Formula  Space group  System  Functional  Remark  e²qQ/h of ²⁷Al [MHz]  Voronoi spin population of the atom [electrons]
wurtzite AlN  P63mc  C on Al's site, charge -2, spin 1/2, about Cs symmetry, nucleus: Al with 4 N at 1.88 to 1.95 Å, 3.15 Å from the atom with the most spin, mean of 2 alike  PBEsol on HSE06 geometries  this charge is never the stable one  -3.69  0.015
α-Al2O3  R-3c  carbon replacing oxygen, charge 0, spin 1, about C2 symmetry, nucleus: Al with 5 O at 1.86 to 1.99 Å and 1 C at 1.94 Å, 1.94 Å from the atom with the most spin, mean of 2 alike  PBEsol on HSE06 geometries  -  -10.5  0.032
alpha-quartz SiO2  P3221  germanium–aluminum complex (Ge_Si–Al_Si), charge 0, spin 1/2, about C1 symmetry, nucleus: Al with 4 O at 1.69 to 1.84 Å, part of the defect, 1.84 Å from the atom with the most spin  PBEsol on HSE06 geometries  HSE06, which gave the structure, may spread the hole too far  13.3  -0.009
rutile SnO2  -  aluminum replacing tin, charge +1, spin 1, about C1 symmetry, nucleus: Al with 6 O at 1.84 to 2.10 Å, part of the defect, 2.09 Å from the atom with the most spin  DD-PBE0 on HSE06 geometries  -  4.05  -0.014
InGaZnO4  P2/m  Al on Ga's site next to interstitial F, Ga and Zn ordered in rows, charge 0, spin 1/2, about C1 symmetry, nucleus: Al with 1 F at 1.78 Å and 5 O at 1.83 to 2.07 Å, part of the defect, 2.07 Å from the atom with the most spin  r²SCAN on HSE06 geometries  -  -7.96  -0.003